DFT results

At the r2SCAN level, a (100) slab of MgCd2Hg2S5 (Imm2) (film 8.2 angstroms in thickness) shows an ionisation energy of 6.0 eV.